Q: What does ωB97M-V//ωB97X-D3(BJ) give for the gas-phase dissociative ionization e⁻ + EtSH → C2H5⁺ + SH + 2 e⁻ (parent molecule: ethanethiol) (remark: not checked against measurements)?
A: The thermochemical threshold at 0 K is 11.13 eV.

Q: What does ωB97M-V//ωB97X-D3(BJ) give for the gas-phase dissociative ionization e⁻ + Sb(SiH3)3 → Sb(SiH3)2 + SiH3⁺ + 2 e⁻ (remark: not checked against measurements)?
A: The thermochemical threshold at 0 K is 10.53 eV.